DFT results

Calculations on Cu2MgO4 (Fd-3m) (compare: mixture) with LDA yield a volume V calculated within the local density approximation (LDA) of 9.90 Å3/atom, an E_form calculated within the LDA of -1.257 eV per atom and a maximum local magnetic moment (LDA) of 0.87 Bohr magnetons.

With LDA, we obtain for LaNiAl2 (Cmcm) (compare: elements) a volume V calculated within the local density approximation (LDA) of 18.72 Å3/atom and an E_form calculated within the LDA of -0.581 eV per atom.

With LDA, we obtain for Sc2NbC2 (P-3m1) (compare: elements) a volume V calculated within the local density approximation (LDA) of 13.85 Å3/atom and an E_form calculated within the LDA of -0.686 eV per atom.

With LDA, we obtain for K4Ta3NbO12 (R-3m) (compare: mixture) a volume V calculated within the local density approximation (LDA) of 14.32 Å3/atom and an E_form calculated within the LDA of -2.915 eV per atom.

Calculations on NaPbF3 (R3c) (compare: mixture) with LDA yield a volume V calculated within the local density approximation (LDA) of 14.80 Å3/atom and an E_form calculated within the LDA of -2.634 eV per atom.

With LDA, we obtain for KRh4Zn2P2 (P4/mmm) (compare: mixture) a volume V calculated within the local density approximation (LDA) of 15.87 Å3/atom and an E_form calculated within the LDA of -0.579 eV per atom.

With LDA, we obtain for SrCa2Zr2O7 (Cmc21) (compare: mixture) a volume V calculated within the local density approximation (LDA) of 13.30 Å3/atom and an E_form calculated within the LDA of -3.586 eV per atom.

Calculations on MnB2O4 (C2/c) (compare: mixture) with LDA yield a volume V calculated within the local density approximation (LDA) of 7.94 Å3/atom, an E_form calculated within the LDA of -2.321 eV per atom and a maximum local magnetic moment (LDA) of 3.97 Bohr magnetons.

With LDA, we obtain for diyttrium tritelluride (R-3m) (compare: structure) a volume V calculated within the local density approximation (LDA) of 31.93 Å3/atom and an E_form calculated within the LDA of -1.371 eV per atom.

With LDA, we obtain for UBC (Pnma) (compare: structure) a volume V calculated within the local density approximation (LDA) of 11.31 Å3/atom, an E_form calculated within the LDA of -0.384 eV per atom and a maximum local magnetic moment (LDA) of 0.00 Bohr magnetons.

Calculations on ZrIrSi (Pnma) (compare: elements) with LDA yield a volume V calculated within the local density approximation (LDA) of 15.50 Å3/atom and an E_form calculated within the LDA of -1.176 eV per atom.

With LDA, we obtain for Ce3Si2B12 (Cmmm) (compare: elements) a volume V calculated within the local density approximation (LDA) of 11.10 Å3/atom, an E_form calculated within the LDA of -0.524 eV per atom and a maximum local magnetic moment (LDA) of 0.00 Bohr magnetons.